Computed values

According to r²SCAN + SOC, Ca₂ZnSbN [P4/mmm, no. 123] (remark: The undoped crystal's own electrons and holes change the coefficient by 10 μV/K or more up to 10²¹ per cm³ at 300 K, up to 10²¹ at 600 K and up to 10²¹ at 900 K, and the second set's often at heavier doping and lower temperature too. Those values hang on the overlap, and on giving electrons and holes the same relaxation time. r2SCAN can close a real gap. HSE06 gives these bands no gap) has an undoped electrical conductivity over relaxation time at 300 K of 69 ×10¹⁸ per Ω m s, an undoped electrical conductivity over relaxation time at 600 K of 69 ×10¹⁸ per Ω m s and an undoped electrical conductivity over relaxation time at 900 K of 72 ×10¹⁸ per Ω m s.